Simulation summary

Compound & Space group & Functional & Remark & ΔE$_{mix}$ vs. Cmmm Re$_2$CoSn$_3$ and Cmmm Re$_2$NiSn$_3$ [meV per atom] \\
\hline
Re-Co-Ni-Sn compound Re$_4$CoNiSn$_6$ & Immm & DFT (LDA) & doubtful: it includes the strain energy of another functional's geometry & -5.886 \\